GdPtF7 in P21/c was studied in r²SCAN, where its electron effective mass in a direction tilted 10 degrees from the c axis equals 3.6 m0, its effective electron mass at 10° to the a* axis equals 13 m0 and its conduction-band effective mass along b equals 20 m0.
Within r²SCAN, monoclinic Ga2CsP5O16 in Pc is found to have a conduction-band effective mass along b of 0.48 m0, an electron mass 6° off the a-axis of 0.53 m0 and an electron effective mass along a direction 6° from the reciprocal axis c* of 0.57 m0.
orthorhombic ZnBaOS in Cmcm was studied in r²SCAN, where its effective mass of electrons along the crystallographic a axis equals 0.25 m0, its conduction-band effective mass along b equals 0.58 m0 and its conduction-band effective mass along c equals 0.99 m0.
monoclinic K2TlInI4 (potassium thallium indium iodide) in P2/m was studied in r2SCAN+rVV10, where its conduction-band effective mass along b equals 0.34 m0, its effective mass of electrons along the crystallographic a axis equals 0.34 m0 and its electron effective mass perpendicular to the ab plane equals 1.2 m0.
Within r2SCAN+rVV10, monoclinic CsRbO2Cl in Cm is found to have a conduction-band effective mass along b of 6.2 m0, an electron mass 7° off the a-axis of 6.2 m0 and an electron effective mass along a direction 7° from the reciprocal axis c* of 33 m0.
Tl2CaPbO6 in R3 was studied in r²SCAN, where its in-plane (ab) electron effective mass equals 0.20 m0 and its conduction-band effective mass along c equals 0.22 m0.
Within r²SCAN, SrZn2As2 in P-3m1 is found to have an in-plane (ab) electron effective mass of 0.11 m0 and a conduction-band effective mass along c of 16 m0.
Ba4Mn2O7 in Cmce was studied in r2SCAN+U, where its conduction-band effective mass along b equals 2.5 m0, its effective mass of electrons along the crystallographic a axis equals 3.2 m0 and its conduction-band effective mass along c equals 9.7 m0.